1. interstitial O near the interface of SiO2 on Si0.5Ge0.5(001) strained to Si, depth 0.9 Å in Si0.5Ge0.5 from interface 2, 1 Ge + 1 Si neighbours for q = 0, 2 Si for q = -2: DFT-HSE06 (remark: one site in one model; one charge is only metastable; its rebonding leaves an atom further out short of a bond; its depth differs with its charge; this method missed its lab check) vertical level above valence band of Si0.5Ge0.5 (charge -1 to -2) 0.93 eV, relaxation energy after the vertical transition (charge -1 to -2) 0.09 eV, mass-weighted displacement ΔQ between the charge states (-1/-2) 2.0 amu^½ Å